DFT results

| Compound | Space group | System | Method | Remark | Result |
|---|---|---|---|---|---|
| AgCuAu2Sn2 | Cmme, orthorhombic | - | DFT (PBEsol) | - | formation energy -0.11 eV per atom |
| MnAlSi | P4/nmm | (001) surface, 17.1 Å film | HSE06 hybrid DFT | - | density of states within about 0.2 eV of the Fermi level 0.293 states/eV per atom; spin polarisation near the Fermi level 3.53 %; largest spin moment on one atom 3.336 μB |
| ordered Cd0.2Zn0.8O | I-4, tetragonal | - | WC | - | hole mass (harmonic mean over directions) 0.266 m_e |
| CaPS3 | P2_1/c, monoclinic | Sb incorporated on the S sublattice (Sb_S) (site 2 of 3), 1 in every 24 substituted | DFT (PBEsol) | doubtful: differences from other cells or methods may come from unequal k-meshes, smearings or other settings | largest spin moment on one atom 0.233 μB |
| ScTiIr | - | film, in (001) orientation,, ~8 Å thick, indexed on the ordered crystal's axes, outermost Sc replaced by La | EV93 | - | magnetic moment 0.20 μB per atom |
| Sr2Bi2O2Te3 | C2/m, monoclinic | (010) surface, film thickness 8.5 Å | r²SCAN+D4 | - | ionization energy 4.41 eV |
| Ta5Co | Cmmm, orthorhombic | - | HSE12 | - | calculated band gap 0.00 eV |
| Ag2AuGaF6 | C2/m | - | HSE06 hybrid DFT | - | calculated smallest direct gap 3.118 eV |
| Pt2Ga2Al | P-3m1, trigonal | (0001) surface, film thickness 10.3 Å | HSE12 | - | calculated band gap 0.00 eV |
| Zr8In2C3N3 | P-3m1 | neutral Zr-on-In antisite, 48-atom cell, from the pure elements | MACE-MPA-0 (machine-learned potential) | - | formation energy 0.77 eV |
| ordered InAs0.5Sb0.5 | Pmc2_1, orthorhombic | (110) surface, film thickness 15.4 Å | HSE06 hybrid DFT | - | ionization energy 5.03 eV |
| Co4PdSe8 | I-4m2, tetragonal | - | r2SCAN meta-GGA | - | density of states within about 0.4 eV of the Fermi level 0.510 states/eV per atom |
| TaNb2Mo3 | Cmm2 | (010) surface, 11.4 Å film | r2SCAN meta-GGA | - | density of states within about 0.2 eV of the Fermi level 0.843 states/eV per atom |
| SrCuO6I | P312, trigonal | neutral H interstitial defect (H_i), simulation box of 27 atoms | MGGAC | - | net spin moment of the cell 5.005 μB; largest spin moment on one atom 1.043 μB |
| ScIBr | P2_1/m, monoclinic | 2D form, number of layers: 3 | mBEEF | - | work function 3.38 eV |
| ScInGaCrO6 | R3, rhombohedral | - | LDA+U | doubtful: it includes the strain energy of another functional's geometry | energy of mixing from ScIn2CrO6 and ScGa2CrO6 in the R3 structure -0.166 meV/atom |